First-principles data

Crystal, Space group, Case, Theory, Heat of formation [eV per atom], experiment
SnMoSe5, C2, -, r2SCAN+rVV10, -0.4, -
orthorhombic FeMoO4 (ferrous molybdate), "P21212, no. 18", -, r2SCAN+U, -1.8, FeMoO4 (phase not stated): formation enthalpy -1075 kJ/mol (298 K)
monoclinic IrMgPb2O6, "C2/m, no. 12", -, HSE06 hybrid DFT, -1.2, -
cubic Mn3V4LiK8H24, "Pm-3m, no. 221", -, r2SCAN+rVV10, -0.2, -
HfMo2Mn, P4/nmm, -, r2SCAN meta-GGA, -0.1, -
cubic BiRhV, "F-43m, no. 216", -, r2SCAN+rVV10, -0.1, -
rhombohedral Co3WB2, "R-3m, no. 166", -, r2SCAN meta-GGA, -0.2, -
Mo4RhB4, P-4m2, -, r2SCAN meta-GGA, -0.4, -
Cu2FeGaS4, P21, -, r2SCAN meta-GGA, -0.6, -
trigonal ordered Sc0.75In0.25N, "P-3m1, no. 164", -, r2SCAN meta-GGA, -1.6, -
Rb3SbTe4, Pnma, -, r2SCAN+rVV10, -0.8, -
RbHg2O2, P-1, -, r2SCAN meta-GGA, -0.7, -
monoclinic Cu2K3Cl9, "C2/c, no. 15", -, r2SCAN meta-GGA, -1.3, -
SrIrO4, P-1, -, r2SCAN meta-GGA, -1.6, -
tetragonal Mn3Ni2O8, "P43212, no. 96", -, r2SCAN meta-GGA, -1.7, -
orthorhombic OsKCs2O6, "Pmm2, no. 25", spin-unpolarized, r2SCAN meta-GGA, -1.4, -
SrCaRuH6, F-43m, -, r2SCAN meta-GGA, -0.7, -
tetragonal Nb2Ru2Mg3K7O12F9, "P4/nmm, no. 129", -, r2SCAN meta-GGA, -2.7, -
orthorhombic AlScCu2O4, "Pbcn, no. 60", -, r2SCAN meta-GGA, -2.4, -
triclinic MoV2O7, "P-1, no. 2", -, r2SCAN+U+rVV10, -2.2, -
orthorhombic VPO5 (oxovanadium(V) phosphate), "Pmmn, no. 59", spin-unpolarized, r2SCAN meta-GGA, -2.2, VPO5 (phase not stated): formation enthalpy -1658.5 kJ/mol (298 K)
Sr4Ca4Ti3Ge5O24, I41/a, -, r2SCAN meta-GGA, -2.9, -
monoclinic PtTaTe3, "P21/m, no. 11", -, r2SCAN+rVV10, -0.3, -
rhombohedral ZnCd2Cu3, "R-3m, no. 166", -, r2SCAN+rVV10, -0.1, -